First-principles data

[DFT-r2SCAN] cubic barium hafnium manganese oxide Ba2HfMnO6 (space group Fm-3m, No. 225) (remark: not the ground state): lowest ω_opt(Γ) (< 0 if imaginary) = 133.2 cm-1